Calculations on YbZrO3 [R3c] with r²SCAN (remark: without LO-TO splitting) yield an ω$_{max}$(Γ) of 681 cm^-1.
With r2SCAN+D4, we obtain for Zr(CN2)2 [Pbcn] a ΔH$_{f}$ of -0.61 eV per atom.